We ran r2SCAN on Sc2CoP (scandium cobalt phosphide) (Amm2) and found that its max. atomic moment is 1.21 μ_B, its magnetization is 0.00 T, its Fermi-level spin polarization magnitude is 0.00 % and its energy gain of the FM state over the most stable alternative spin configuration is -16 meV per magnetic atom. When PbCu2FeSe4 (lead copper iron selenide) (I-42m) is calculated with r2SCAN, the max. atomic moment is 3.43 μ_B, the magnetization is 0.00 T, the Fermi-level spin polarization magnitude is 0.00 % and the energy gain of the FM state over the most stable alternative spin configuration is -21 meV per magnetic atom. We ran r2SCAN on Cu6MoO8 (copper molybdenum oxide) (Pm-3) (remark: the magnetic order is undecided) and found that its magnetic moment is 0.00 μB/atom. When BaTe3O7 (P21/c) is calculated with HSE06, the calculated direct gap Eg^dir is 4.56 eV, the density is 5.63 g/cc and the formation energy ΔEcp relative to the most competing phases is 2 meV/atom. When Hf2ZrO (Cc) is calculated with LDA, the compression modulus is 163 GPa. We ran r2SCAN on HgBeS2 (mercury beryllium sulfide) (I-42d) and found that its κL along the highest-κ direction at 300 K (r2SCAN, BTE) is 2.15 W/m·K and its lattice thermal conductivity enhancement on isotopic purification at 300 K (r2SCAN) is 0.5 %. We ran r2SCAN on the (122) surface of MnCo6Si (Amm2) and found that its surface energy γ is 2.20 J m⁻². When a (112) slab of Rb3Mn2Br7 (rubidium manganese bromide) (I4/mmm) is calculated with r2SCAN, the surface energy γ is 0.20 J m⁻².